Computed values

| crystal | functional | remark | result |
|---|---|---|---|
| a single C adatom on bare TiN(100) | RPBE | the same calculation in r2SCAN+rVV10 missed its lab check on barriers | lowest-barrier direction's hop activation energy 1.320 eV |
| Pt/θ-TaN(0001) (single adatom, clean Ta-terminated surface) | rev-vdW-DF2 | the same calculation in r2SCAN+rVV10 missed its lab check on barriers | lowest-barrier direction's hop activation energy 0.552 eV |
| single Mo adatom on a 1-ML pseudomorphic Co overlayer on Cu(111) | RPBE | not checked against measurements; the added element's arrangement is assumed | lowest-barrier direction's hop activation energy 0.335 eV |
| a single O adatom on bare GaN(10-10) | r2SCAN+rVV10 | this method missed its lab check on barriers; the search for paths was incomplete; the program warned about an electronic state | lowest-barrier direction's hop activation energy 1.082 eV |
| lone Ru adatom on the Sn-alloyed Co(0001) surface, with Sn in 25% of top-layer sites | r2SCAN+rVV10 | not checked against measurements; the added element's arrangement is assumed | lowest-barrier direction's hop activation energy 0.763 eV; activation barrier for atomic exchange between the adatom and the surface layer 1.343 eV |
| a single Cu adatom on two layers of pseudomorphic Rh on Ir(111) | r2SCAN+rVV10 | not checked against measurements; the program warned about an electronic state; the slab's magnetism may be an artefact; the added element's arrangement is assumed | lowest-barrier direction's hop activation energy 0.125 eV |
| lone Ru adatom on the Ga-alloyed Ta(110) surface, with Ga in 25% of top-layer sites | PBEsol | not checked against measurements; the added element's arrangement is assumed | lowest-barrier direction's hop activation energy 1.216 eV; activation barrier for atomic exchange between the adatom and the surface layer 0.824 eV |
| single Au atom adsorbed on graphene | r2SCAN+rVV10 | this method missed its lab check on barriers | lowest-barrier direction's hop activation energy 0.028 eV |
| isolated Al atom on Cl–Si(111) with one Cl bonded to every outermost Si atom | r2SCAN+rVV10 | this method missed its lab check on barriers; may depend on the cell and k-mesh | lowest-barrier direction's hop activation energy 0.143 eV |
| a single Co adatom on Ru(0001) with Co in a quarter of its top layer | r2SCAN+rVV10 | not checked against measurements; the added element's arrangement is assumed | lowest-barrier direction's hop activation energy 0.290 eV |
| a single Mo adatom on Hf(0001) | RPBE | the same calculation in r2SCAN+rVV10 missed its lab check on barriers; functionals disagree on its spin; the slab's magnetism may be an artefact | lowest-barrier direction's hop activation energy 0.113 eV |
| one W atom adsorbed on the bare (0001) surface of α-Al2O3 | PBEsol | the same calculation in r2SCAN+rVV10 missed its lab check on barriers; assumes that the spin changes freely along the path | lowest-barrier direction's hop activation energy 1.035 eV |
| Mo/Nb(2 ML)/Mo(110) with the overlayer pseudomorphic, single adatom | RPBE | not checked against measurements; the added element's arrangement is assumed | lowest-barrier direction's hop activation energy 0.271 eV |
| isolated Au adatom on Al(111) | r2SCAN+rVV10 | this method missed its lab check on barriers | lowest-barrier direction's hop activation energy 0.134 eV; activation barrier for atomic exchange between the adatom and the surface layer 0.622 eV |
| a single Pb adatom on monolayer MoS2 | r2SCAN+rVV10 | this method missed its lab check on barriers | lowest-barrier direction's hop activation energy 0.160 eV |
| lone Ru adatom on the Bi-alloyed W(110) surface, with Bi in 25% of top-layer sites | PBEsol | not checked against measurements; the adatom is metastable, as it's lower once it enters or rearranges the surface; it may sink or react before it hops; probably depends on the cell's size; the added element's arrangement is assumed | lowest-barrier direction's hop activation energy 1.364 eV; activation barrier for atomic exchange between the adatom and the surface layer 0.153 eV |
| a single Co adatom on bare β-Mo2N(001) | r2SCAN+rVV10 | this method missed its lab check on barriers; the slab's magnetism may be an artefact | lowest-barrier direction's hop activation energy 0.840 eV |
| isolated Ru adatom on Ag(111) | r2SCAN+rVV10 | this method missed its lab check on barriers | lowest-barrier direction's hop activation energy 0.042 eV |